{"formula": "bare Cu(111) versus amorphous SiO2 with 4.1 OH per nm²", "case": "initial uptake of MoCl5 after the inhibitor 3-hexyne (100 Pa; a layer with a one-molecule gap in each cell wherever it stays), precursor at 10 Pa", "xc": "transition-state theory on r2SCAN+rVV10 (no better than guessing on published processes)", "remark": "this method missed its lab check on sticking probabilities; first steps on ideal surfaces, not a film's selectivity; one patch of a glass that a learned potential made; the slab has a lower form; this approach missed its lab check on selectivity; uptake on Cu(111) may be too high; uptake on SiO2 may be too low", "log10 of the ratio of the uptake rate on Cu(111) to that on SiO2 at 250 °C": 1.0, "log10 of the ratio of the uptake rate on Cu(111) to that on SiO2 at 400 °C": 1.8, "log10 of the ratio of the uptake rate on Cu(111) to that on SiO2 at 550 °C": 2.2}